ωB97M-V//ωB97X-D3(BJ) gives the gas-phase dissociation GaMe2(NMe3)⁺ → GaMe2⁺ + NMe3 (remark: not checked against measurements) a D(0 K) of 1.93 eV. HISS gives an interstitial N2 molecule in amorphous Ga-Zn oxide (Ga:Zn = 5:1) (at a site beside a void where it rests at charge 0 as an N2 molecule, with N bonded to no metal, and N bonded to Ga at 2.27 Å, Fermi level at the conduction band minimum, against N2 gas) (remark: a learned potential made the glass; not checked against measurements; without dispersion; one site in one model) an E_form, charge state 0 of 1.07 eV. transition-state theory on r²SCAN+rVV10 predicts that (1-ethyl-1,4-cyclohexadiene)(ethylbenzene)ruthenium adsorbed on a full inhibitor layer of acetylacetone (enol) (bound by Hacac → C5H7O2* + ½ H2; 2.5 per nm²) on bare Ru(0001) (1.57 nm² cell) (remark: not checked against measurements; with estimated vibrations) has an Arrhenius activation energy of molecular desorption at 250 °C of 0.92 eV, a log10 of the pre-exponential for desorption of the adsorbed molecule without reaction, in s⁻¹, at 250 °C of 19.1, a log10 of the molecular desorption rate constant in s⁻¹ at 150 °C of 8.1, a log10 of the molecular desorption rate constant in s⁻¹ at 250 °C of 10.2 and a log10 of the molecular desorption rate constant in s⁻¹ at 350 °C of 11.6. r²SCAN+rVV10 predicts that atomic N adsorbed on bare W(110) (coverage 0.88 per nm²) has a surface deformation energy of 0.12 eV, an adsorbate-surface interaction energy relative to the deformed fragments of -7.08 eV, an adsorption energy contribution from nonlocal vdW correlation of -0.12 eV, a zero-point vibrational energy difference upon adsorption of 0.08 eV and a maximum harmonic frequency of the adsorbate of 577 cm⁻¹. B3LYP-D4/C-PCM gives the second transition state in the aqueous cleavage of the Si-O bond of Si(C2H5)(OH)2-OSiH3 (a cluster model of a low-k film or a silane's monolayer) by HF2⁻ (3 further explicit waters, etchant at 1 mol/L, associative path; at this point: Si-O breaks and H transfer) a length of the Si–O bond to the leaving group of 2.240 Å and an imaginary frequency magnitude of 118 cm⁻¹. r²SCAN predicts that the 13 O atoms (those within 4 Å of the defect) at interstitial H (charge -1; as H on metal; nearest metals Ga at 1.7 Å, Zn at 1.7 Å, Ga at 2.5 Å, Zn at 2.7 Å and Ga at 3.0 Å) in In-Ga-Zn oxide (amorphous, 1:2:1 metal atomic ratio) (remark: not checked against measurements; a learned potential made the glass; usually not the lowest form at this charge; includes a lasting rearrangement of the glass; without the cell's charged background, about 0.2 eV higher per unit of positive charge) has an initial-state ⟨E_B(defect) − E_B(no defect)⟩ for the O 1s level of the same atoms of 0.20 eV. ωB97M-V//ωB97X-D3(BJ) gives dissociative electron attachment to gas-phase BH3(PH3) yielding rearranged BH2(PH3)⁻ and H (remark: not checked against measurements) a 0 K thermochemical threshold energy of 0.98 eV. HSE06 predicts that the Ru interstitial in AlSb has a nearest-neighbour Ru–Al distance, charge state +1 of 2.62 Å, a nearest-neighbour Ru–Al distance, charge state 0 of 2.61 Å and a nearest-neighbour Ru–Al distance, charge state -2 of 2.39 Å. rev-vdW-DF2 gives Ni(acac)2 adsorbed on Si-terminated NiSi2(111) (acac: acetylacetonate) a shortest Ni–Si bond length between adsorbate and surface of 2.32 Å, a shortest bond from adsorbate Ni to surface Ni of 2.55 Å, a shortest C–Si bond length between adsorbate and surface of 2.07 Å, a shortest O–Si bond length between adsorbate and surface of 1.77 Å, a maximum C–C bond distance in the adsorbate of 1.51 Å and a maximum Ni-O bond length within the adsorbate of 2.19 Å. PBEsol ΔSCF on r²SCAN+rVV10 geometries gives a C atom (in C5H7O2; bonded to H and 2 C) of reacted acetylacetone (enol) (split into C5H7O2 (on Ga) and H (on O)) on bare (010) β-Ga2O3 (coverage 0.73 per nm²) (remark: its lab check passed, but had no case like this; the surface is metastable, as it has a lower form; other products may be lower) a BE(C 1s) relative to E_vac of the surface prior to adsorption (single-line experimental calibration) of 290.66 eV. PBEsol predicts that the band of the Ge-H stretch of GeH bonded to Ge and two Si (one mode per cell) at the reacting site after the step SiH3CH3(g) → SiH2CH3* + H* (at the two atoms of one dimer (bare Ge and bare Ge)) on otherwise H-covered Si(001)-2×1 (2.4 nm² cell) (remark: the product may have lower forms) has a harmonic frequency ω of 2007 cm⁻¹. RPBE//rev-vdW-DF2 gives the reaction Ti(CH3)2Cp2* → Ti(cyclo[CCHCHCHCH])(CH3)2(Cp)* + H* on Al-terminated Al3Ti(110) precovered with 2.7 CH3CH(CH2)CH3 per nm² (1.87 nm² cell) (remark: the barrier may be too high, as the path starts above the reactants' lowest state) a TS energy vs. gas-phase reactant of 3.07 eV. ωB97M-V/C-PCM//B3LYP-D4 gives the SiF3-OSi(NH2)3 + OH⁻ reaction in water (Si–O cleavage, silicon oxynitride cluster model) (3 further explicit waters, etchant at 1 mol/L, associative path) (remark: this method missed its lab check; the change with temperature is unreliable) a log₁₀(k_TST/s⁻¹) per bond (80 °C, [etchant] = 1 M) of 3.8. r²SCAN gives a Zn atom (bonded to 5 O; to 4 O without the defect; 3.95 Å from the defect) at an O vacancy holding one H (charge -1; as H on metal; the missing O was bonded to 3 In and 1 Ga; nearest metals Ga at 2.0 Å, In at 2.2 Å, In at 2.3 Å, In at 2.7 Å and In at 3.0 Å) in amorphous InGaZnO4 of low density (5.53 g/cm³) (remark: such values missed their lab check; a learned potential made the glass; metals trap two of the electrons, and in HSE06 such forms are almost never as stable as charge +1; the sign means little, as η is near 1) a C_Q(⁶⁷Zn) of 24.1 MHz and an asymmetry parameter of the nuclear quadrupole interaction of 0.92. CCSD(T)//ωB97X-D3(BJ) predicts that gaseous AlH(OH)2 (name: hydridodihydroxoaluminium) (remark: not checked against measurements; a structure keeps a stray imaginary mode) has an adiabatic IE of 10.80 eV. PBEsol ΔSCF on r²SCAN+rVV10 geometries predicts that a surface Hf atom (bonded to 6 O, and to N of the adsorbate; 1.5 Å below the adsorbate-free surface's top heavy atom) beside intact adsorbed NEt3 on hydroxylated monoclinic HfO2(-111), with 2.3 terminal OH and 2.3 bridging OH per nm² (coverage 0.76 per nm²) (remark: its lab check passed, but had no case like this; its calibration, in a metal, may not carry over; less sure for a transition metal in a compound) has a BE(Hf 4f7/2) relative to E_vac of the surface prior to adsorption (single-line experimental calibration) of 21.18 eV.